C$_7$H$_7$Cl$_2$CuN$_7$ (P$\bar{1}$), at 3 GPa by CHGNet 0.3.0+D3(BJ) (machine-learned potential) (remark: without LO-TO splitting) → highest Γ-point phonon frequency 3011 cm-1
AuCuSn (R$\bar{3}$m) by PET-OMat-S (machine-learned potential) (remark: without LO-TO splitting) → highest Γ-point phonon frequency 183 cm-1
Mo$_7$Ni (P2/m) by PBEsol (remark: without LO-TO splitting) → highest Γ-point phonon frequency 268 cm-1
BiLiMn (P4/nmm) by MACE-MPA-0 (machine-learned potential) (remark: not the ground state; without LO-TO splitting) → highest Γ-point phonon frequency 284 cm-1